DFT results

rev-vdW-DF2 run on trigonal SnSeO [P3m1] finished: near-Fermi-level density of states (DOS, window half-width ≈ 0.4 eV) = 0.236 states/eV per atom
PBEsol+D3 run on orthorhombic AsS [Cmc2_1], at 4.5 GPa finished: near-Fermi-level density of states (DOS, window half-width ≈ 0.4 eV) = 0.359 states/eV per atom